First-principles data

At the DFT-PBEsol level, intermetallic LaAg3Al (space group I4mm, no. 107) (remark: without LO-TO splitting) shows a highest zone-center phonon of 302 cm-1.
At the SevenNet-l3i5 (machine-learned potential) level, intermetallic Ta2NbGa2 (space group P4/mbm, no. 127) (remark: without LO-TO splitting) shows a highest zone-center phonon of 297 cm-1.